DFT results

## C dangling bond on a top-layer C_Si antisite back-bonded to three C atoms near the polar-face SiO₂/4H-SiC interface (model 4), 0.9 Å into the 4H-SiC from interface 1, the Si face, (0001), of 4H-SiC against SiO2, total charge 0, reaction: C-H + NH3 → C-NH2 + H2
r2SCAN meta-GGA results
remark: one path at one site in one model; the bonds that change differ from those named; not checked against measurements
barrier for the forward reaction: 3.80 eV
Ea,rev: 2.88 eV
reaction energy: 0.91 eV

## V_O close to the interface in SiO₂/Si(001) model 3, 5.7 Å into the amorphous SiO2 from interface 1, total charge 0, reaction: Si-Si + NH3 → Si-NH2 + H-Si
r²SCAN+rVV10 results
remark: one path at one site in one model; an end point may not be fully relaxed; may include a change elsewhere in the stack; more than one step, with one saddle converged; the path dips below its start; not checked against measurements
barrier for the forward reaction: 1.13 eV